Computed values

Formula & System & Functional & Remark & Pseudocubic lattice parameter, shortest axis [Å] & Second-longest pseudocubic lattice parameter [Å] & Largest of the three pseudocubic cell lengths [Å] \\
\hline
P42/nmc HfO₂ containing 12.5 cation% Y, 6.25 cation% Ti and compensating vacancies on 3.12% of O sites & zero external stress, random alloy modelled by one Hf₂₆Y₄Ti₂O₆₂ SQS & DFT-LDA & not checked against measurements; the tetragonal cell is distorted, and is tetragonal only on average & 5.027 & 5.058 & 5.064 \\
tetragonal (P42/nmc) HfO2 with Si on 6.25% of the cation sites, with the dopants filling adjacent cation planes in turn, normal to the polar phase's c axis & stress-free, Hf30Si2O64 cell & r2SCAN+rVV10 & not checked against measurements; the tetragonal cell is distorted, and is tetragonal only on average & 5.020 & 5.045 & 5.191 \\